HSE06 predicts that the (11-20) surface of Pr3WO6(BO3) (P63) (ending in Pr over Pr and 2 O, from the bulk band edges) (remark: 4f levels left out) has an ionization potential of 6.0 eV.
HSE06 predicts that Bi-site Sn (SnBi) in Bi$_{14}$Mo$_{5}$O$_{36}$ (C2) (Wyckoff 4c, x = 0.24, y = 0.0, z = 0.81) has a transition level above valence band (+1/-1) of 2.09 eV and a transition level below conduction band (+1/-1) of 1.54 eV.
r2SCAN gives yttrium indium oxide(0 0 1) surface (Pnma) (top layer 2 O, then O) a computed gap at face of 2.53 eV.
r2SCAN+rVV10 gives SrCaCu$_{2}$ (R3m) a layer strain when freed of 0.4 %, a layer spacing in the crystal of 7.41 Å and a shortest contact between layers of 4.30 Å.
r2SCAN with HSE06 band edges predicts that O-site N (NO) in hafnium titanate (I4$_{1}$/a) (remark: further charges may be stable) has a unpaired electrons (charge +3) of 0.00, a unpaired electrons (charge +2) of 1 and a unpaired electrons (charge -1) of 0.00.
HSE06 predicts that the C–C complex (CSi–CSi) in beta-silicon nitride (P6$_{3}$/m) (remark: C_Si–C_Si(-4) may not be converged; C_Si(-4) can rearrange into a lower defect; some electrons of C_Si(-4) may be the host's own; C_Si(-4) may not be converged) has a binding energy (positive if they attract) (Fermi level at the conduction band's bottom) of -0.11 eV.
r2SCAN gives CaZn$_{2}$In(1 0 0) surface (Pmma) (top layer CaZnIn, then Zn) a work function of 3.5 eV.
r2SCAN with HSE06 band edges predicts that an Al interstitial (Al$_\text{i}$) in monoclinic aluminum niobate (remark: further charges may be stable) has an emission width at 300 K (hole capture at charge +1) of 0.72 eV.
r2SCAN+U gives the (001) surface of SrV(AsO4)2 (C2/m) (ending in half a plane of Sr over O) an outer atoms move out from slab middle (Sr) of -0.43 Å.
r2SCAN with HSE06 band edges predicts that Ti-site Ni (NiTi) in rhombohedral barium titanate (R3m) (remark: further charges may be stable) has a unpaired electrons (charge +2) of 0.00, a unpaired electrons (charge 0) of 0.00 and a unpaired electrons (charge -2) of 2.
DD-RSH-CAM predicts that Ce on Ta's site in B-Ta2O5 (C2/c) has an emission width at 300 K (electron capture at charge 0) of 0.81 eV.
r2SCAN with HSE06 band edges gives Ga-site Si (SiGa) in Cu$_{2}$Ga$_{2}$TeS$_{3}$ (C2) (remark: further charges may be stable) a zero phonon line (hole capture at charge -1) of 1.54 eV, a relaxation energy (hole capture at charge -1) of 0.43 eV, a mean phonon energy (hole capture at charge -1) of 23 meV, a lower bound on the Huang Rhys factor (hole capture at charge -1) of 18.7, a classical barrier to nonradiative capture (hole capture at charge -1) of 0.73 eV and an emission peak if radiative (hole capture at charge -1) of 1.12 eV.
HSE06 gives the O–vacancy complex (OAs–VAs) in gallium arsenide (remark: O_As–v_As(-2) can rearrange into a lower defect; the host may rearrange around O_As–v_As(-2); O_As–v_As can rearrange into a lower defect) a net spin moment (charge -2) of 0 μB.
r2SCAN predicts that tribarium silicate(1 0 0) surface (I4/mcm) (top layer Ba, then 2 O, from the bulk band edges) has an electron affinity of -0.7 eV.
HSE06 predicts that Be on Si's site next to Cl on C's site in 4H-SiC (P63mc) has a transition level above valence band (+1/0) of 2.61 eV, a transition level below conduction band (+1/0) of 0.53 eV, a transition level above valence band (0/-1) of 2.84 eV and a transition level below conduction band (0/-1) of 0.30 eV.
r2SCAN with HSE06 band edges predicts that an Au-on-Zn antisite defect (AuZn) in ZnAu$_{2}$F$_{8}$ (P2$_{1}$/c) (in the growth environment that most promotes this defect) has a formation energy with Fermi level at valence band top (charge +1) of -1.06 eV, a formation energy with Fermi level at valence band top (charge 0) of 0.26 eV and a formation energy with Fermi level at valence band top (charge -1) of 3.46 eV.